compound, symmetry, case, functional, remark, result
CsCaBr3, P63/mmc, "(10-10) surface, 13.4 Å film", DFT (r2SCAN), -, computed smallest direct gap 4.930 eV
GeSi₂O₆, C2, "antimony atom occupying a germanium lattice site (SbGe), substituted fraction x = 1/4", LAK, doubtful: it includes the strain energy of another functional's geometry, substitution energy 2.36 eV
Au3Y3SeS5, R3, -, hybrid DFT (HSE06), -, computed band gap 0.84 eV
zinc-blende Si₀.₅Ge₀.₅, F4̄3m, "(110) surface, slab thickness 13.7 Å, H-passivated", HSE06@PBE, -, electron affinity 3.27 eV